First-principles data

gas-phase silyl-transfer TS leading from the reactants ReCl5 and SiHCl3 to the products Re(SiCl3)Cl4 and HCl, on the triplet surface | ωB97X-D3(BJ) | length of the breaking Re–Cl bond: 2.48 Å | MBO(Re–Cl) for the breaking bond: 0.65 | length of the breaking H–Si bond: 1.82 Å | MBO(H–Si) for the breaking bond: 0.25 | forming Re–Si bond length: 2.73 Å | Mayer bond order (MBO) of the Re–Si bond being formed: 0.59